When the Zr2AgAl2 (100) surface (P4/mbm, no. 127) (t_film = 16.6 Å) is calculated with rev-vdW-DF2 (remark: doubtful: it includes the strain energy of another functional's geometry), the surface energy is 1.96 J/m².

When the (100) surface of K2HOCl (P21/m) (12.1 Å film) is calculated with WC (remark: doubtful: it includes the strain energy of another functional's geometry), the surface energy is 0.25 J/m².

We ran HISS on the (100) surface of Zr2TaGe2 (P4/mbm) (10.4 Å film) (remark: doubtful: it includes the strain energy of another functional's geometry) and found that its surface energy is 2.69 J/m².

When the Zr3CoNi2Al3 (10-10) surface (P-62m, no. 189) (t_film = 5.9 Å) is calculated with r²SCAN+rVV10, the surface energy is 2.46 J/m².

When the CuP2 (001) surface (P21/c, no. 14) (t_film = 10.3 Å) is calculated with MACE-MPA-0 (machine-learned potential), the surface energy is 0.88 J/m².

We ran MACE-MPA-0 (machine-learned potential) on the Pb3Sn2SeTe4 (100) surface (Imm2, no. 44) (t_film = 4.5 Å) and found that its surface energy is 0.14 J/m².

When the Nb7Ru (100) surface (I4/mmm, no. 139) (t_film = 6.9 Å) is calculated with HSE06 (remark: doubtful: it includes the strain energy of another functional's geometry), the surface energy is 2.59 J/m².

When the (100) surface of Cu2O (P43212) (3.7 Å film) is calculated with HSE06 (remark: doubtful: it includes the strain energy of another functional's geometry), the surface energy is 0.76 J/m².

We ran PBEsol on the full-Heusler TiMn2Al (110) surface (t_film = 8.3 Å) (remark: doubtful) and found that its surface energy is 2.52 J/m².

We ran MACE-MPA-0 (machine-learned potential) on the (001) surface of Nb5In2 (C2/m) (14.7 Å film) and found that its surface energy is 1.61 J/m².

When the ZrNi3Ge2 (10-10) surface (P63/mmc, no. 194) (t_film = 10.3 Å) is calculated with MACE-MPA-0 (machine-learned potential), the surface energy is 1.65 J/m².

When the (11-20) surface of TaWMo2P4 (P3m1) (8.1 Å film) is calculated with PBEsol, the surface energy is 2.73 J/m².